First-principles data

formula, space group, theory, result
CsAlSi, #187, DFT-HSE06, E_f -0.01 eV atom⁻¹
Co₂NiAl₃, #123, DFT-HSE06, volume per atom 11.3 Å³/atom